Calculated properties

EuGe2-type CaSi2, (10-11)-oriented surface / DFT-r2SCAN / work function φ 3.6 eV
monoclinic V3TiO9 in Cc / r2SCAN+U (remark: not an altermagnet) / maximum spin polarization of the current over all directions 0.00 % / maximum altermagnetic spin splitting 0.00 eV / mean altermagnetic spin-splitting energy ⟨ΔE⟩ 0.000 eV
GeI2Br2 in C2/c, (20-3) surface / r2SCAN+rVV10 / surface energy 0.1 J m-2
TeSe3O9 in Cc / G0W0@HSE06 / minimum direct G0W0 band gap (HSE06 starting point) 4.82 eV / E_g^dir − E_g (HSE06+G0W0) 0.05 eV
Mg2CdTe3 in Cc / r2SCAN+rVV10 / E_form -0.9 eV atom⁻¹
hexagonal Ga2Fe6B in P-62m, (21-30)-oriented surface / DFT-r2SCAN / surface energy 2.0 J m-2
orthorhombic NiLa in Cmcm, ISPIN = 1 / DFT-r2SCAN / density 7.22 g cm⁻³ / atomisation energy per atom 4.56 eV atom⁻¹ / D(E_F) 0.80 per eV per atom
Al4SbAs3 in P-43m / diffusion Monte Carlo on cohesion (with LDA's fixed nodes, against r2SCAN+rVV10) / diffusion Monte Carlo correction to the cohesive energy -0.19 eV atom⁻¹
La3Ni4As4 in Immm / r2SCAN+rVV10 / atomic volume 19 A^3/atom
hexagonal Ti4InN3 in P63/mmc / DFT-r2SCAN / shear modulus μ 143 GPa / tensile modulus 348 GPa
AgVCl5 in C2/c / DFT-HSE06 / computed band gap E_g 2.1 eV
monoclinic CaSr3Si4O12 in C2 / DFT-r2SCAN / density 3.73 g cm⁻³ / energy relative to competing phases 94 meV atom⁻¹ / atomisation energy per atom 6.19 eV atom⁻¹
tetragonal ordered CdTe0.8Se0.2 in I-4, (210)-oriented surface / r2SCAN+rVV10 / ionization potential (IP) 5.6 eV
Ti3C2S in P63/mmc / the RPA on formation and cohesion (on r2SCAN's orbitals) / RPA atomization energy per atom 6.34 eV atom⁻¹
trigonal SbTe in P-3m1 / r2SCAN+rVV10 / shear modulus μ 21.5 GPa / tensile modulus 53 GPa
cubic ZnMo6Si in Pm-3 / DFT-r2SCAN / atomic volume 15 A^3/atom